First-principles data

Calculations on a Zn atom (bonded to 4 O; 3.45 Å from the defect) at interstitial H (charge -1; as H on metal; nearest metals In at 1.8 Å, Ga at 2.4 Å, In at 2.6 Å, In at 3.2 Å and Zn at 3.4 Å) in amorphous In-Ga-Zn oxide (In:Ga:Zn = 2:1:1) with LAK on r2SCAN geometries (remark: such values missed their lab check; a learned potential made the glass; usually not the lowest form at this charge; includes a lasting rearrangement of the glass) yield a quadrupole coupling C_Q of ⁶⁷Zn of -27.6 MHz. Calculations on a Zn atom (bonded to 4 O; 3.41 Å from the defect) at an O vacancy holding one H (charge +1; as H on metal; the missing O was bonded to 4 Zn; nearest metals Zn at 2.0 Å, Zn at 2.1 Å, Zn at 2.2 Å, Zn at 2.6 Å and Zn at 3.6 Å) in a-In-Zn-O (cation ratio In:Zn = 1:5) with LAK on r2SCAN geometries (remark: such values missed their lab check; a learned potential made the glass; includes a lasting rearrangement of the glass; the sign means little, as η is near 1) yield a quadrupole coupling C_Q of ⁶⁷Zn of 16.3 MHz. Calculations on a Zn atom (bonded to 5 O at 1.99 to 2.16 Å) in a-Ga-Zn-O (cation ratio Ga:Zn = 2:1) (defect-free quenched configuration #1) with LAK on r2SCAN geometries (remark: such values missed their lab check; a learned potential made the glass) yield a quadrupole coupling C_Q of ⁶⁷Zn of 18.1 MHz. Calculations on a Zn atom (bonded to 4 O at 1.90 to 2.09 Å) in amorphous phase of In-Ga-Zn-O with 1:1:2 cation stoichiometry (defect-free quenched configuration #3) with r2SCAN (remark: such values missed their lab check; a learned potential made the glass) yield a quadrupole coupling C_Q of ⁶⁷Zn of 27.6 MHz and a field-gradient asymmetry η of 0.69.